rev-vdW-DF2 run on [Mo(cyclo-CCHCHCHCHCH)(C₆H₆)] adsorbed on the (321) surface of molybdenum (remark: this method missed its lab check) finished: formation energy (against Mo(s), CH4(g) and H2(g)) = 8.95 eV
r²SCAN+rVV10 run on Nb adatom on Nb(1 ML)/W(110), pseudomorphic (remark: this method missed its lab check on metal adatoms; the added element's arrangement is assumed) finished: adsorption energy from the free atom (negative if bound) = -5.109 eV
harmonic transition-state theory on RPBE//rev-vdW-DF2 run on fragmentation of surface-bound SiClN(CH₃)₂ into surface-bound N(CH₃)₂ and SiCl on the Si-terminated (021) plane of C49-type TiSi₂ (a shortest, b longest) finished: log10 of the forward rate constant in s⁻¹ (200 °C) = 11.3, log10 of the forward rate constant in s⁻¹ (300 °C) = 11.6, log10 of the forward rate constant in s⁻¹ (400 °C) = 11.9, log10 of the backward rate constant in s⁻¹ (300 °C, per site at unit coverages) = 8.7
HSE06 on r²SCAN+rVV10 geometries run on 180-degree domain wall lying in (010) in ferroelectric Pca21 HfO₂, with the tetragonal pattern reversed and the polar layers shifted by half a cell, strained across the polar axis by 0% along a and +3% along b (remark: not checked against measurements; the cell's two walls differ) finished: wall energy = 363.4 mJ/m², barrier for the whole wall to move one step (with oxygen staying in its cation tetrahedron) = 325.3 mJ/m²
optB88-vdW//rev-vdW-DF2 run on the reaction HCOOH* → CHOH* + O* on Cu(111) (remark: not checked against measurements) finished: reaction energy (each species adsorbed separately) = 1.63 eV
transition-state theory on optB88-vdW//r²SCAN+rVV10 (no better than guessing on published processes) run on adsorbate-free Ru(0001) against model SiOCH (methylated a-SiO₂, 2.8 Si-bound CH₃ and 1.4 OH per square nanometre), initial uptake of (1-ethyl-1,4-cyclohexadiene)(ethylbenzene)ruthenium after the inhibitor 3-hexyne (100 Pa; a layer with a one-molecule gap in each cell wherever it stays), partial pressure of the precursor: 10 Pa (remark: r2SCAN+rVV10 missed its lab check on sticking probabilities; first steps on ideal surfaces, not a film's selectivity; one patch of a glass that a learned potential made; the limits are for a further step that takes 1 s or no time; the slab may have a lower form; this approach missed its lab check on selectivity; uptake on Ru(0001) is rough; uptake on SiOCH may be too low) finished: lower limit of log10 of the uptake rate on Ru(0001) over that on SiOCH (150 °C) = -43.2, lower limit of log10 of the uptake rate on Ru(0001) over that on SiOCH (250 °C) = -34.5, lower limit of log10 of the uptake rate on Ru(0001) over that on SiOCH (350 °C) = -28.6, upper limit of log10 of the uptake rate on Ru(0001) over that on SiOCH (150 °C) = -41.2, upper limit of log10 of the uptake rate on Ru(0001) over that on SiOCH (250 °C) = -30.3, upper limit of log10 of the uptake rate on Ru(0001) over that on SiOCH (350 °C) = -23.8
ωB97M-V//ωB97X-D3(BJ) run on gas-phase dissociation Si(OH)(OEt)2⁻ → Si(OH)(OEt) + OEt⁻ (remark: not checked against measurements) finished: dissociation energy at 0 K = 2.60 eV
GGA-PBEsol run on clean Ru(0001), band of the Ru-C stretch of CH2 bonded to C and three Ru (mixed with the skeletal bend at Ru bonded to C and 9 Ru; one mode per cell) at the reacting site before the step Et* + H* → C2H6 (earlier: C2H6 dissociates at a bond to H), cell area 1.0 nm² (remark: not checked against measurements) finished: infrared intensity (per cell, field normal to the surface) = 0.1 km/mol
ωB97M-V//ωB97X-D3(BJ) run on gaseous SiF2ClBr, name: bromochlorodifluorosilane finished: Br 4p share of the orbital emptied by vertical ionization = 81 %, Cl 3p share of the orbital emptied by vertical ionization = 17 %, root-mean-square radius of the orbital emptied by vertical ionization = 1.8 Å
optB88-vdW//rev-vdW-DF2 run on Ta(CH₃O)₃(NH)* dissociation into Ta(CH₃O)₃* + NH* on the nitrogen-terminated (101̄1) surface of ε-TaN (remark: the same calculation in rev-vdW-DF2 missed its lab check; the saddle has no imaginary mode on a rigid slab) finished: activation barrier from the adsorbed reactant = 0.52 eV
r²SCAN run on diamond cubic Si (space group Fd-3m), S on Si's site next to Sb on Si's site, charge 0, C3v symmetry, atom: the defect's S, with 3 Si as neighbours (remark: a nearby empty level may soften the modes too much) finished: on-site force constant (stiffest axis, with all other atoms held) = 8.61 eV/Å², on-site force constant (middle axis, with all other atoms held) = 8.36 eV/Å², on-site force constant (softest axis, with all other atoms held) = 3.89 eV/Å²
HSE06 run on α-quartz silicon(IV) oxide, tin-oxygen pair (Sn(Si)–Oᵢ), charge +2, spin 1, about C1 symmetry, nucleus: O with 1 O at 1.22 Å and 1 Si at 1.92 Å, 1.22 Å from the atom with the most spin finished: principal ¹⁷O hyperfine value (smallest in size) = 23.6 MHz, principal ¹⁷O hyperfine value (middle in size) = -59.6 MHz, principal ¹⁷O hyperfine value (largest in size) = -93.5 MHz, core-polarization part of the isotropic ¹⁷O hyperfine coupling = 53.2 MHz
r²SCAN run on Al-for-Hf substitution in a monoclinic HfO₂(001) stack with TaN(001) electrodes on both sides, 3.2 Å from the electrode's outer plane at interface 1, in the monoclinic HfO2, at a site bonded to 1 N + 6 O, 7.5×10¹³ per cm² (remark: one site in one model; the defect moves or rebonds away from this site; includes another atom's leaving its site) finished: number of Bader electrons that the electrode gains from the defect = -0.54, length of the Al atom's shortest bond, to O = 1.79 Å, Bader charge of the Al atom = 1.74 e
r²SCAN with HSE06 band edges run on wurtzite aluminium nitride, tungsten dopant on an aluminum site (W(Al)) finished: zero phonon line (electron capture at charge +2) = 3.27 eV, relaxation energy (electron capture at charge +2) = 0.77 eV, mean phonon energy (electron capture at charge +2) = 97 meV, lower bound on the Huang Rhys factor (electron capture at charge +2) = 8.0, classical barrier to nonradiative capture (electron capture at charge +2) = 2.03 eV, emission width at 300 K (electron capture at charge +2) = 0.66 eV
GGA-PBEsol run on layered hexagonal (held flat) GaN with Ca on 4.17% of the cation sites and Nb on 2.08% of the cation sites, stress-free, one quasi-random Ga45Ca2NbN48 cell (remark: not checked against measurements) finished: energy relative to the wurtzite phase = 401.1 meV per formula unit
r²SCAN+rVV10 run on wurtzite-type AlN containing Si at 18.8% of cation sites and charge-balancing cation vacancies at 6.25% of cation sites, stress-free, single Al₃₆Si₉N₄₈ special quasirandom structure, collective polarization reversal through the hexagonal-BN-like intermediate (remark: not checked against measurements) finished: switching barrier = 230.9 meV per formula unit, energy of the reversed state relative to the start, with the dopants left in place = 12.7 meV per formula unit, spontaneous polarization (half the charge switched along c) = 138.9 μC/cm²
HSE06 on r²SCAN geometries run on amorphous indium-zinc oxide (1:1 In:Zn), O atom (bonded to 2 In and 2 Zn; 2.65 Å from the defect) at interstitial H (charge -1; as H on metal; nearest metals Zn at 1.6 Å, Zn at 1.8 Å, In at 2.6 Å, In at 2.8 Å and Zn at 3.2 Å) (remark: such values missed their lab check; a learned potential made the glass; usually not the lowest form at this charge; includes a lasting rearrangement of the glass) finished: quadrupole coupling C_Q of ¹⁷O = 0.90 MHz
r²SCAN run on elemental rhodium (Rh) (space group Fm3̄m, #225), under uniaxial strain perpendicular to (100), in-plane lattice parameters fixed (remark: run without spin, though a magnetic state lies lower at the highest stress; past the first instability in r2SCAN) finished: stiffness of the softest long-wavelength acoustic wave (at 12% tensile strain) = 67.5 GPa, stiffness of the softest long-wavelength acoustic wave (at 18% tensile strain) = 17.8 GPa
B2GP-PLYP-D3(BJ)//ωB97X-D3(BJ) run on gaseous GeH3(SiMe3), name: (trimethylsilyl)germane (remark: not checked against measurements) finished: adiabatic ionization energy = 8.43 eV
r²SCAN run on a-InGaZnO₄ (cooling rate 270 K/ps), Ga atom (bonded to 4 O; 3.12 Å from the defect) at an O vacancy holding two H (charge 0; as two H on metals; the missing O was bonded to 2 In and 2 Zn; nearest metals Zn at 1.8 Å, Zn at 2.0 Å, In at 2.2 Å, Ga at 3.4 Å and Ga at 3.5 Å) (remark: such values missed their lab check; a learned potential made the glass; includes a lasting rearrangement of the glass) finished: quadrupole coupling C_Q of ⁷¹Ga = 15.4 MHz, field-gradient asymmetry η = 0.50
ωB97M-V//ωB97X-D3(BJ) run on the gas-phase ligand exchange MoO2Cl2 + Al(CH3)3 → MoO2(CH3)Cl + Al(CH3)2Cl (remark: not checked against measurements) finished: reaction enthalpy at 298 K = -56.8 kJ/mol, Gibbs energy of reaction at 100 °C and 1 bar = -61.2 kJ/mol, Gibbs energy of reaction at 200 °C and 1 bar = -62.7 kJ/mol, Gibbs energy of reaction at 300 °C and 1 bar = -64.3 kJ/mol, Gibbs energy of reaction at 400 °C and 1 bar = -65.9 kJ/mol
ωB97M-V//PBE0-D3(BJ) run on gas-phase reaction NbEtCl4 → NbCl4 + Et (remark: not checked against measurements) finished: bond dissociation enthalpy at 298 K = 145.4 kJ/mol, Gibbs energy of reaction at 298 K and 1 bar = 88 kJ/mol, Gibbs energy of reaction at 500 K and 1 bar = 50 kJ/mol, Gibbs energy of reaction at 700 K and 1 bar = 12 kJ/mol
PBEsol on r²SCAN geometries run on cobalt disilicide (CoSi₂) (space group Fm3̄m, #225), [100](001) slip, glide-plane interlayer distance 1.36 Å, biaxially compressed by 2% parallel to the slip plane (remark: not checked against measurements) finished: unstable stacking fault energy (relaxed only along the normal) = 2133 mJ/m²
ωB97M-V//ωB97X-D3(BJ) run on gas-phase dissociation Sb(OEt)2⁺ → Sb(OEt)⁺ + OEt (remark: not checked against measurements; a structure keeps a stray imaginary mode) finished: dissociation energy at 0 K = 3.52 eV